DFT results

Compound; Symmetry; Method; Result
IrAuSn2; P-3m1; r²SCAN; D(E_F) with spin-orbit interaction 0.39 per eV per atom
Ni7Zn2Ga3; Fmmm; r²SCAN; "ε_2^inter(0.5 eV) 60; ε_2^inter(0.75 eV) 36; ε_2^inter(1 eV) 33; ε_2^inter(1.25 eV) 29; ε_2^inter(1.5 eV) 22; ε_2^inter(2 eV) 14"
wurtzite-stannite copper cadmium germanium sulfide; No. 31; r²SCAN; "elastic constant C11 120 GPa; elastic constant C12 59.6 GPa; elastic constant C13 49.4 GPa; elastic constant C22 112 GPa; elastic constant C23 46.5 GPa; elastic constant C33 144 GPa"
MgCdSe2; No. 31; r²SCAN+rVV10 shifted to the HSE06 gap; "long-wavelength index of refraction 2.45; high-frequency dielectric constant ε_∞ 5.98; real part of the complex refractive index at 589 nm 2.71; long-wavelength birefringence 0.167; birefringence at a wavelength of 589 nm 0.324; direct absorption onset at α = 1 μm⁻¹ 2.15 eV"
KBaSeBr; No. 123; r²SCAN+rVV10; "minimum Ba–Se interatomic distance 3.27 Å; minimum K–Br interatomic distance 3.27 Å"
MgNb4VO12; No. 1; r²SCAN+U; "elastic constant C11 199 GPa; elastic constant C12 65.7 GPa; elastic constant C13 74.4 GPa; elastic constant C22 188 GPa; elastic constant C23 98.7 GPa; elastic constant C33 169 GPa"
V10Ga6N; No. 162; r²SCAN; "N_3d(E_F) of V in states/(eV·V atom) 0.66; N_4s(E_F) of Ga in states/(eV·Ga atom) 0.006; N_4p(E_F) of Ga in states/(eV·Ga atom) 0.070; N_2p(E_F) of N in states/(eV·N atom) 0.018"
K2PdS8O26; No. 2; r²SCAN; "elastic constant C11 34.9 GPa; elastic constant C12 6.0 GPa; elastic constant C13 14.3 GPa; elastic constant C22 17.3 GPa; elastic constant C23 8.3 GPa; elastic constant C33 35.2 GPa"
Ca3Rh; No. 62; r²SCAN; "elastic constant C11 64.5 GPa; elastic constant C12 27.1 GPa; elastic constant C13 27.2 GPa; elastic constant C22 48.5 GPa; elastic constant C23 16.7 GPa; elastic constant C33 44.6 GPa"
BaAg2SnSeS3; No. 1; r²SCAN+rVV10; "elastic constant C11 62.6 GPa; elastic constant C12 31.4 GPa; elastic constant C13 32.6 GPa; elastic constant C22 57.7 GPa; elastic constant C23 32.2 GPa; elastic constant C33 78.4 GPa"
Ag3TiS4; P-43m; r²SCAN+rVV10; "unscreened Drude ħω_p 2.13 eV; lowest plasmon energy 0.93 eV; transparency window width above the plasmon energy 0.51 eV; α_s (opaque sample) 79 %; visible light transmission (VLT) through a 10 nm film 90 %; absorptive part ε_2 of the interband dielectric function averaged from 800 to 2500 nm 0.66"
Pr(SO4)Cl; No. 14; r²SCAN; "elastic constant C11 113 GPa; elastic constant C12 47.3 GPa; elastic constant C13 42.8 GPa; elastic constant C22 116 GPa; elastic constant C23 43.0 GPa; elastic constant C33 79.9 GPa"